[DFT-r2SCAN] Ru_Ir at the Σ5 (310)[001] STGB of CsCl-type IrAl, replacing Ir at the most compressed boundary site, coverage of one solute atom per 0.85 nm² (remark: not checked against measurements): segregation energy from a substitutional site in bulk IrAl (negative if bound) = 0.30 eV
[RPBE] S substituting for Al at the metastable form of the coincidence interface of IrAl(110) with O-terminated α-quartz SiO2(0001), Γ = 1/1.27 atoms/nm², 10:6 interface supercell, twisted by 0°, SiO2 lattice strained 1.4% and -0.6% (remark: not checked against measurements; an idealized interface, with no sites tried inside the SiO2; the partner has distorted; the clean interface may be only metastable; the solute relaxes over 1 Å off that site): segregation energy from a substitutional site in bulk IrAl (negative if bound) (most stable site) = -2.96 eV